Simulation summary

Within LDA, NaCl-type strontium monoxide (remark: doubtful) is found to have a directional harmonic mean hole mass ⟨1/m_h*⟩⁻¹ of 0.814 m_e.
Cs1 F4 Li1 Zn1 [P4/mmm, no. 123] was studied in r2SCAN+rVV10, where its directional harmonic mean hole mass ⟨1/m_h*⟩⁻¹ equals 1.647 m_e.
Within GGA-PBE, Al1 La1 O8 Ta2 [P2, no. 3] is found to have a directional harmonic mean hole mass ⟨1/m_h*⟩⁻¹ of 2.250 m_e.
Ge1 O7 Si1 Y2 [C2/m, no. 12] (ordering with C2/m symmetry, 100% of pairs unlike) was studied in GGA-PBEsol (remark: doubtful), where its directional harmonic mean hole mass ⟨1/m_h*⟩⁻¹ equals 2.831 m_e.
defect chalcopyrite zinc selenogallate [I-4, no. 82] was studied in PBE+U, where its directional harmonic mean hole mass ⟨1/m_h*⟩⁻¹ equals 0.322 m_e.
Within mBJ, CaMgZn4As4 [P2/m] is found to have a directional harmonic mean hole mass ⟨1/m_h*⟩⁻¹ of 0.223 m_e.
Within GGA-PBE, a 2D sheet of ordered Bi2Se0.5Te2.5 (+2% uniaxial strain along the shortest lattice vector) (remark: doubtful) is found to have a directional harmonic mean hole mass ⟨1/m_h*⟩⁻¹ of 0.453 m_e.
Within r²SCAN, Al1 Ga1 N6 Sc4 [C2, no. 5] is found to have a directional harmonic mean hole mass ⟨1/m_h*⟩⁻¹ of 0.477 m_e.
Within GGA-PBE, ordered Zn0.5Hg0.5La2Se4 [I-4, no. 82] (+1% (001) biaxial strain) is found to have a directional harmonic mean hole mass ⟨1/m_h*⟩⁻¹ of 0.823 m_e, a ΔE vs. the undeformed cell of 1.125 meV per atom and a mean in-plane stress σ_∥ (positive = tensile) of 0.594 GPa.
Within r²SCAN, rocksalt sodium bromide is found to have a directional harmonic mean hole mass ⟨1/m_h*⟩⁻¹ of 1.041 m_e and a temperature of fusion (T_fus) of 966.3 K. In the lab, it shows a melting point of 747 °C (NaCl type).
ordered W0.5Mo0.5O3 [P2_1, no. 4] (-1% (001) biaxial strain) was studied in GGA-PBEsol (remark: doubtful), where its directional harmonic mean hole mass ⟨1/m_h*⟩⁻¹ equals 1.736 m_e.
Within GGA-PBEsol, Lu2Si2O7 [C2/m] (+1% biaxial strain in the (010) plane) (remark: doubtful) is found to have a directional harmonic mean hole mass ⟨1/m_h*⟩⁻¹ of 2.646 m_e.